Simulation summary

Calculations on a tin-for-chromium substitution (Sn_{Cr}) in AlB2-type chromium diboride (25% Sn-doped) with LDA (remark: doubtful: the cells may be in different spin or electronic states, so their differences needn't come from the stated change) yield a near-Fermi-level density of states (DOS, window half-width ≈ 0.4 eV) of 0.601 states/eV per atom, a spin polarization near the Fermi level of 13.25 %, a net spin magnetization integrated over the cell of 2.479 μ_B and a highest spin magnetic moment among all atomic sites of 1.246 μ_B.
With HSE12s, we obtain for a neutral nickel vacancy defect (Vac_{Ni}) (site 1 of 3) in tetragonal Ni4Y2Ge3Si (space group P-4m2) (30 atoms per supercell) a near-Fermi-level density of states (DOS, window half-width ≈ 0.4 eV) of 0.386 states/eV per atom.
With LDA, we obtain for a neutral magnesium vacancy defect (Vac_{Mg}) in trigonal Pt2IrY3Mg3 (space group P31m) (27 atoms per supercell) a near-Fermi-level density of states (DOS, window half-width ≈ 0.4 eV) of 0.627 states/eV per atom.
Calculations on a neutral aluminum vacancy defect (Vac_{Al}) (14-fold site) in tetragonal Al8Fe4Lu (space group I4/mmm) (26 atoms per supercell) with HSE06 yield a near-Fermi-level density of states (DOS, window half-width ≈ 0.4 eV) of 0.323 states/eV per atom, a spin polarization near the Fermi level of -20.43 % and a highest spin magnetic moment among all atomic sites of 2.679 μ_B.
With r2SCAN, we obtain for hexagonal Sc8S (space group P-62m) a near-Fermi-level density of states (DOS, window half-width ≈ 0.4 eV) of 1.044 states/eV per atom.
Calculations on tetragonal AlMg4Ca5 (space group P4/mmm) with OFR2 yield a near-Fermi-level density of states (DOS, window half-width ≈ 0.4 eV) of 0.735 states/eV per atom.
Calculations on a neutral interstitial hydrogen atom (H_{i}) in orthorhombic MoTa3Si2 (space group Fmm2) (36 atoms per supercell) with r2SCAN yield a near-Fermi-level density of states (DOS, window half-width ≈ 0.4 eV) of 0.617 states/eV per atom.
With mBEEF, we obtain for hexagonal Sn2CoLa6 (space group P-62m) a near-Fermi-level density of states (DOS, window half-width ≈ 0.4 eV) of 1.126 states/eV per atom.
Calculations on IrAl3 (space group P63/mmc) with PBEsol+SOC yield a near-Fermi-level density of states (DOS, window half-width ≈ 0.4 eV) of 0.231 states/eV per atom.
With r2SCAN+rVV10, we obtain for rhombohedral Sn2Ni3Au2 (space group R-3m) a near-Fermi-level density of states (DOS, window half-width ≈ 0.4 eV) of 0.462 states/eV per atom.
With r2SCAN, we obtain for a neutral lithium-on-rhodium antisite defect (Li_{Rh}) in full-Heusler Ga2RhLi (64 atoms per supercell) a near-Fermi-level density of states (DOS, window half-width ≈ 0.4 eV) of 0.326 states/eV per atom.
Calculations on Y substituting for Sc in Sc2IrAl (space group Fm-3m) (1 in 16) with r2SCAN yield a near-Fermi-level density of states (DOS, window half-width ≈ 0.4 eV) of 0.377 states/eV per atom.
With r2SCAN, we obtain for Si substituting for Sn in VPd9Sn2 (space group P4/mmm) (1 in 4) a near-Fermi-level density of states (DOS, window half-width ≈ 0.4 eV) of 0.492 states/eV per atom, a spin polarization near the Fermi level of 33.41 % and a highest spin magnetic moment among all atomic sites of 1.654 μ_B.
With BEEF-vdW, we obtain for monoclinic HgSn5Se6 (space group C2/m) a near-Fermi-level density of states (DOS, window half-width ≈ 0.4 eV) of 0.284 states/eV per atom.
Calculations on orthorhombic CuAu3La2 (space group Pmm2) with r2SCAN+rVV10 yield a near-Fermi-level density of states (DOS, window half-width ≈ 0.4 eV) of 0.661 states/eV per atom.
With HSE06, we obtain for hexagonal Fe3Y2Si (space group P6_3/mmc) a near-Fermi-level density of states (DOS, window half-width ≈ 0.4 eV) of 0.448 states/eV per atom, a spin polarization near the Fermi level of -62.58 % and a highest spin magnetic moment among all atomic sites of 2.820 μ_B.
Calculations on tetragonal SnIrSr5N2 (space group P4/mmm) with r2SCAN (remark: not the ground state; doubtful) yield a near-Fermi-level density of states (DOS, window half-width ≈ 0.4 eV) of 0.283 states/eV per atom.
With r2SCAN, we obtain for Pt6Pd2B (space group Fm-3m) a near-Fermi-level density of states (DOS, window half-width ≈ 0.4 eV) of 1.209 states/eV per atom.
With vdW-DF-C09, we obtain for Au substituting for Ag in Ag3Sn (space group Pm-3m) (1 in 24) (remark: doubtful) a near-Fermi-level density of states (DOS, window half-width ≈ 0.4 eV) of 0.283 states/eV per atom.
Calculations on rhombohedral Al2Au4ScMg (space group R-3m) with MN12-L yield a near-Fermi-level density of states (DOS, window half-width ≈ 0.4 eV) of 0.368 states/eV per atom.
Calculations on a neutral Mg-on-Ga antisite in SrMg2AuGa (space group I4mm) (25-atom cell) with HSE06 yield a near-Fermi-level density of states (DOS, window half-width ≈ 0.4 eV) of 0.462 states/eV per atom.
With LDA, we obtain for a ruthenium-for-iron substitution (Ru_{Fe}) (next to 2 Al and 12 Fe) in tetragonal triiron aluminide (space group P4/mmm) (sublattice concentration 1/24) a near-Fermi-level density of states (DOS, window half-width ≈ 0.4 eV) of 1.115 states/eV per atom, a spin polarization near the Fermi level of -18.28 %, a net spin magnetization integrated over the cell of 48.49 μ_B and a highest spin magnetic moment among all atomic sites of 2.430 μ_B.
With r2SCAN+D3(BJ)-ATM+SOC, we obtain for trigonal Bi2VZr3Hf3 (space group P31m) (remark: doubtful: the average over energy may be far from the value at the Fermi level itself, and can even change the other way) a near-Fermi-level density of states (DOS, window half-width ≈ 0.4 eV) of 0.757 states/eV per atom.
Calculations on a niobium-for-titanium substitution (Nb_{Ti}) (3-fold site) in GaTi4C3 MAX phase (12.5% Nb-doped) with r2SCAN+SOC yield a near-Fermi-level density of states (DOS, window half-width ≈ 0.4 eV) of 0.275 states/eV per atom.